Computed values

Task: estimate the DFT-r2SCAN result for NaCaBi [Pnma].
Answer: volume per atom 30.6 A^3/atom

Q: What does r2SCAN+U give for NaNiInF<sub>6</sub> [P-31c] (remark: the magnetic order is undecided)?
A: The net magnetic moment μ is 0.22 μ_B/atom.

Task: estimate the r2SCAN+rVV10 result for HfTeS [P3m1].
Answer: density ρ 7.05 g/cc, energy above the convex hull of competing phases 20 meV atom⁻¹ and cohesive energy E<sub>c</sub> 5.46 eV per atom

Task: estimate the DFT-PBE result for cubic dizirconium carbide.
Answer: volume per atom 17.4 A^3/atom

Task: estimate the DFT-HSE06 result for Ba<sub>2</sub>CaMoO<sub>6</sub> [I4/m].
Answer: calculated minimum direct band gap 3.56 eV

Q: What does DFT-r2SCAN give for GdGaH [Cmcm]?
A: The modulus of rigidity is 48.9 GPa and the E is 121 GPa.

Q: What does LDA against the same mixture give for CaIr<sub>4</sub>Zn<sub>2</sub>Ge<sub>2</sub> [I4/mmm] (compare: mixture)?
A: The formation energy with respect to competing phases (LDA) is 43 meV atom⁻¹.

Task: estimate the DFT-r2SCAN result for Li<sub>2</sub>Mg<sub>7</sub> [P-31m].
Answer: formation energy from the elements -0.03 eV per atom

Task: estimate the DFT-r2SCAN result for CePtSi [P-6m2].
Answer: density ρ 9.50 g/cc, energy above the convex hull of competing phases 33 meV atom⁻¹, cohesive energy E<sub>c</sub> 5.94 eV per atom and density of states at the Fermi energy 1.68 per eV per atom

Task: estimate the HSEsol result for CsGeI<sub>2</sub>Cl [Cm].
Answer: volume per atom 39.1 A^3/atom

Task: estimate the G₀W₀@r2SCAN result for Ca2GeSiN4 [I-4] (gap: G0W0, wavelength: 589, thickness: 500).
Answer: one-shot GW gap E<sub>g</sub> to which the spectrum is adjusted 5.40 eV

Q: What does PBE+U give for Fe<sub>2</sub>OCl<sub>4</sub> [Cmc2<sub>1</sub>]?
A: The net magnetic moment μ is 0.00 μ_B/atom.

Task: estimate the DFT-r2SCAN result for V<sub>5</sub>N<sub>4</sub> [I4/m].
Answer: net magnetic moment μ 0.00 μ_B/atom

Q: What does r2SCAN+rVV10 give for MoTcCl<sub>7</sub> [P1]?
A: The volume per atom is 22.7 A^3/atom.

Task: estimate the DFT-r2SCAN result for LiCo2Pd4Cu [R-3m].
Answer: density ρ 9.55 g/cc, energy above the convex hull of competing phases 51 meV atom⁻¹, cohesive energy E<sub>c</sub> 4.04 eV per atom and density of states at the Fermi energy 0.72 per eV per atom

Q: What does r2SCAN+rVV10 give for TlInO2 [Ima2]?
A: The volume per atom is 18.1 A^3/atom.

Q: What does r2SCAN+U give for ZnMn<sub>3</sub>O<sub>4</sub> [P-1]?
A: The net magnetic moment μ is 0.00 μ_B/atom.

Task: estimate the diffusion Monte Carlo on cohesion (with LDA's fixed nodes, against r2SCAN+rVV10) result for arsenic(III) selenide [P-3m1].
Answer: diffusion Monte Carlo correction to the cohesive energy -0.24 eV per atom

Q: What does r2SCAN+U give for Ba<sub>4</sub>MnTaO<sub>8</sub> [Cmmm]?
A: The formation energy from the elements is -3.06 eV per atom.

Q: What does DFT-r2SCAN give for NaLiCoN [Pmmm]?
A: The density ρ is 2.48 g/cc, the energy above the convex hull of competing phases is 3 meV atom⁻¹ and the cohesive energy E<sub>c</sub> is 3.28 eV per atom.

Q: What does r2SCAN+U give for KCr<sub>2</sub>F<sub>6</sub> [P-1]?
A: The calculated band-gap energy is 1.16 eV.

Task: estimate the r2SCAN+U+rVV10 result for TlMnCl3 [Pnma].
Answer: density ρ 4.93 g/cc and energy above the convex hull of competing phases -23 meV atom⁻¹
Measurements on TlMnCl3 (phase not stated) find a density of 4.76 g/cm³ (immersion in toluene).

Q: What does r2SCAN+U give for TlNbCl<sub>3</sub> [P-6]?
A: The formation energy from the elements is -1.22 eV per atom.

Task: estimate the optB86b-vdW result for Li<sub>2</sub>Pd [Fm-3m].
Answer: density ρ 3.78 g/cc and density of states at the Fermi energy 0.159 per eV per atom

Q: What does r2SCAN+rVV10 give for ThCl<sub>2</sub>F<sub>2</sub> [Cmcm]?
A: The formation energy from the elements is -3.52 eV per atom.

Q: What does r2SCAN+rVV10 give for PbEu3Te4 [Pmmm]?
A: The volume per atom is 34.7 A^3/atom.

Q: What does r2SCAN+rVV10 give for Ag<sub>2</sub>B<sub>4</sub>O<sub>7</sub> [C2]?
A: The volume per atom is 9.8 A^3/atom.

Q: What does DFT-r2SCAN give for CaMgZnN<sub>2</sub> [P3m1]?
A: The net magnetic moment μ is 0.00 μ_B/atom.

Task: estimate the r2SCAN+rVV10 result for Ba<sub>2</sub>TeCl<sub>3</sub> [I4/mmm].
Answer: net magnetic moment μ 0.00 μ_B/atom

Q: What does r2SCAN+rVV10 give for LiErS2 [R-3m] (remark: 4f moments left out)?
A: The net magnetic moment μ is 0.00 μ_B/atom.

Task: estimate the r2SCAN+rVV10 result for Mn<sub>7</sub>Sb<sub>2</sub>S<sub>10</sub> [C2].
Answer: density ρ 3.77 g/cc, energy above the convex hull of competing phases 29 meV atom⁻¹ and cohesive energy E<sub>c</sub> 4.06 eV per atom

Task: estimate the DFT-r2SCAN result for Co<sub>3</sub>PtO<sub>6</sub> [R3].
Answer: maximum magnetic moment on an individual atom 2.71 μB, μ<sub>0M</sub> 0.83 T and magnetic energy difference ΔE = E<sub>other</sub> − E<sub>FM</sub> (lowest-energy other order) 57.5 meV per magnetic atom